Σ21 (541)[-111] symmetric tilt grain boundary in CsCl-type IrAl / DFT-r2SCAN / min. Al-Al interatomic distance, d_min: 2.66 Å / d_min(Al-Ir): 2.42 Å / min. Ir-Ir interatomic distance, d_min: 2.76 Å
m-HfO₂(001) surface hydroxylated with 7.6 bridge-bonded OH per nm², reaction O-H* + HfCl4 → O-HfCl3* + HCl (first ligand exchange), 1.06 nm² surface cell / r2SCAN+rVV10 (remark: the saddle covers only a later part of the step) / ZPE contribution to the surface reaction barrier Ea, referenced to the adsorbed reactant: -0.12 eV / ΔZPE of the transition state relative to the separated reactants: -0.10 eV
CH₂NH₂(ad) → CH₂NH(ad) + H(ad) on β-Mo₂N(001) (Mo/N-terminated) / rev-vdW-DF2 (remark: not checked against measurements; the program warned about an electronic state) / energy of reaction with all species adsorbed separately: -0.54 eV
a free-standing (111) film of 5 cation layers cut from monoclinic (P21/c) ZrO2, with 4 HF taken up on each face per 49 Å² cell / r2SCAN+rVV10 (remark: the same calculation in HSE06 missed its lab check; sensitive to the arrangement of H; the k-mesh can miss a band edge) / ionization energy from the bulk VBM averaged over both surfaces: 7.86 eV
amorphous InGaZnO4 of low density (4.75 g/cm³), O atom (bonded to 1 In, 1 Ga and 2 Zn at 1.84 to 2.20 Å), defect-free, quenched sample 1 / DFT-r2SCAN (remark: such values missed their lab check; a learned potential made the glass) / electric quadrupole coupling constant C_Q of the O-17 nucleus: 4.37 MHz / EFG tensor asymmetry: 0.54
V_N near the Si₃N₄/Al₀.₂₅Ga₀.₇₅N interface on the polar faces of Al₀.₂₅Ga₀.₇₅N, Al₀.₂₅Ga₀.₇₅N(0001̄)/a-Si₃N₄, N face, interface 2, 2.3 Å into a-Si₃N₄, site coordinated by 3 Si / DFT-r2SCAN (remark: one site in one model; one charge is only metastable; the defect moves or rebonds away from this site; not converged with the cell's size; the same calculation in HSE06 missed its lab check) / (-1/-2) charge transition level above the VBM of Al₀.₂₅Ga₀.₇₅N: 4.79 eV / (-1/-3) charge transition level above the VBM of Al₀.₂₅Ga₀.₇₅N: 4.17 eV
polar orthorhombic Pca2₁ Hf₀.₅Zr₀.₅O₂ with Al on an Hf site paired with a vacant O site at the 180° domain wall on (110), tetragonal pattern flipped across the wall, polar layers lined up, alternating cation planes stacked along c, complex in the +1 charge state occupying (0, 0, 0) and (0.25, -0.25, 0.25) of the nonpolar parent structure, 3-coordinated oxygen site, one complex every 74 Å² of wall / r2SCAN on r2SCAN+rVV10 geometries (remark: not checked against measurements; uncorrected for its images' field, which can attract the wall) / binding energy of the defect to the domain wall, positive for attraction: 0.667 eV / defect energy offset between the two domains, magnitude: 0.000 eV
α-cristobalite SiO₂(101) slab bearing 4.9 single silanols (≡Si-OH) per square nanometer of surface, band of the bend of CH bonded to two C and Hf (the 5th highest in wavenumber of 5 such; 3 modes per cell) at the reacting site before the step O-Hf(C5H5)(NMe2)2* → O-HfH(C5H5)(NMe2)* + MeN=CH2 (earlier: HfCp(NMe2)3 binds at O-H and loses NMe2 as HNMe2), cell area 1.6 nm² / DFT-PBEsol (remark: not checked against measurements) / IR band intensity per simulation cell (electric field along the surface normal): 48 km/mol
the reaction Mo(N(CH3)2)2* + H* → Mo(N(CH3)2)* + HN(CH3)2* on Mo(110) / harmonic transition-state theory on r2SCAN+rVV10//rev-vdW-DF2 (remark: the same calculation in rev-vdW-DF2 missed its lab check on barriers; the saddle is only one stage's, and another may be higher; DFT didn't follow the whole path) / log10(kf/s⁻¹) at 200 °C, per site at unit coverages: -7.5 / log10(kf/s⁻¹) at 300 °C, per site at unit coverages: -3.8 / log10(kf/s⁻¹) at 400 °C, per site at unit coverages: -1.2 / log10 kb (s⁻¹ per site, unit coverages) at 300 °C: 9.1
bare Ru(0001), H2 adsorbed on a full inhibitor layer of HCOOH (bound by HCOOH → CHO2* + ½ H2; 7.6 per nm²), 1.57 nm² cell / r2SCAN+rVV10 / dipole moment change per cell upon adsorption (positive end outward = positive): 0.01 e Å / work function change ΔΦ on adsorption: -0.02 eV / ZPE correction to the adsorption energy: 0.16 eV / harmonic ΔS of adsorption at 250 °C and 1 bar: -121 J/(mol K)
an isolated pair of neutral Si and Ga atoms, lowest electronic state found, relative to the separate atoms / scalar-relativistic CCSD(T) (remark: not checked against measurements) / interaction energy at a separation of 0.2 Å: 8279.8 eV / interaction energy at a separation of 0.25 Å: 5188.3 eV / interaction energy at a separation of 0.3 Å: 3392.0 eV / interaction energy at a separation of 0.35 Å: 2287.0 eV / interaction energy at a separation of 0.4 Å: 1592.1 eV / interaction energy at a separation of 0.45 Å: 1147.5 eV
Al-site Co at the symmetric tilt grain boundary with (101) boundary plane and [010] tilt axis in θ-CuAl₂, solute concentration at the boundary of 1 atom/0.92 nm² / DFT-r2SCAN (remark: not checked against measurements; a lower structure of the clean boundary exists) / segregation energy at the most stable site, relative to a substitutional site in bulk CuAl₂ (negative = favorable segregation): -0.75 eV
carbon dangling bond with three silicon back bonds near the interface between SiO₂ and the polar surfaces of 4H-SiC, 0.8 Å into the 4H-SiC from interface 2, the C face, (000-1), of 4H-SiC against SiO2, total charge 0, reaction: C• + H2 → C-H + H / LC-ωPBE (remark: one path at one site in one model; the products have a lower arrangement; the same calculation in HSE06 missed its lab check) / Ea,rev: 0.28 eV / energy difference between final and initial states, E_f − Ei: -0.08 eV
Sn adatom on a free-standing 1H-WS₂ monolayer with a V_S2 column vacancy (top and bottom S of the same column missing) / RPBE on r2SCAN+rVV10 geometries (remark: not checked against measurements) / energy barrier for passing through the monolayer from the landing site: 4.94 eV
gaseous AlH(NEtMe2), name: (ethyldimethylamine)hydridoaluminium / B2GP-PLYP-D3(BJ)//ωB97X-D3(BJ) (remark: not checked against measurements; more diffuse functions might bind the anion more; the ion is at best metastable; a dipole-bound anion wouldn't show in this basis) / EA_ad (anion is a loosely bound fragment complex): -0.44 eV
CH₃CH₂CH₃/NiSi₂(111) (Si-terminated) / rev-vdW-DF2 / change in zero-point energy upon adsorption: 0.01 eV / net Bader charge of the adsorbate: -0.04 e / Δφ on adsorption at 1.15 nm² per adsorbate: -0.09 eV / largest harmonic frequency of the adsorbed species: 2999 cm-1
single adsorbed Cu atom on Cu(100) surface-alloyed with Si to 25% of the top layer / r2SCAN+rVV10 (remark: the added element's arrangement is assumed) / place-exchange energy with a surface atom: -0.056 eV
clean NiSi(010) (Pnma setting, b the shortest axis), surface Si atom (bonded to 4 Ni and Si, and to F of the adsorbate; 0.1 Å above the adsorbate-free surface's top heavy atom) beside reacted HF (split into F (on Si) and H (on Si)), θ = 0.89 nm⁻² / r2SCAN on r2SCAN+rVV10 geometries (remark: the thin slab distorts; the surface is metastable, as it has a lower form; other products may be lower) / net Bader charge of the silicon atom in the ground state: 1.07 e / final-state Bader charge of Si, including the core-hole charge: 0.41 e
IrO₂ (iridium oxide) in P4₂/mnm, Ir vacancy (Vac_Ir) diffusion, host-atom diffusion / RPBE on r2SCAN geometries (remark: not checked against measurements; a lower path may be missing; activation energies built on it missed their lab check) / activation energy for migration in three dimensions: 4.06 eV
bare Si(100) slab with buckled Si–Si dimers in p(2×2) periodicity, reaction Si2H6 → SiH2(SiH3)* + H*, 1.18 nm² supercell, gas pressure 10 Pa / transition-state theory on optB88-vdW//r2SCAN+rVV10 (remark: r2SCAN+rVV10 missed its lab check on sticking probabilities; a lower path may exist) / kB T² d ln k/dT for the reaction from the adsorbed state at 250 °C: 0.19 eV / log10 k_fwd (k_fwd in s⁻¹, adsorbed reactant) at 250 °C: 9.5 / decadic logarithm of the reverse reaction rate constant, k in s⁻¹, at 250 °C: -3.2 / log10 of the site-normalised forward rate (s⁻¹) at 250 °C, reverse step neglected: 3.8
the gas-phase dissociation Au(PF3) → Au + PF3 / B2GP-PLYP-D3(BJ)//ωB97X-D3(BJ) (remark: not checked against measurements) / dissociation energy at 0 K: 0.79 eV
TiSi₂ (titanium disilicide) in Fddd, point defect La_Ti, chemical-potential range limited by precipitation of the pure elements or by vacancies forming spontaneously, without other compounds as competing phases / RPBE on r2SCAN geometries (remark: not checked against measurements) / dissolution energy of La from bulk La (Ti-rich): 4.27 eV / dissolution energy of La from bulk La (Si-rich): 2.72 eV
bare, unpassivated amorphous Al₂O₃, surface Al atom (bonded to 3 O, and to Cl of the adsorbate; 0.2 Å below the adsorbate-free surface's top heavy atom) beside intact adsorbed AlMe2Cl, θ = 0.90 nm⁻² / r2SCAN ΔSCF on r2SCAN+rVV10 geometries (remark: its lab check passed, but had no case like this; one small patch, and a learned potential made the glass; at best metastable, as a reacted form is lower) / aluminum 2p3/2 core-electron binding energy shift (ΔCEBE) from the same level in the substrate: 0.02 eV / Al 2p3/2 core-level shift excluding final-state screening, relative to the same line of the substrate: -0.16 eV / core-hole screening contribution to the Al 2p3/2 BE shift relative to the substrate signal: 0.18 eV
a C vacancy in a stack of monoclinic HfO2(001) between Ti3AlC(001) electrodes, 2.0 Å inside the electrode from interface 1, at a site bonded to 6 Ti, 7.5×10¹³ per cm² / DFT-r2SCAN (remark: one site in one model; not checked against measurements) / formation energy at the electrode's Fermi level (against graphite): 2.12 eV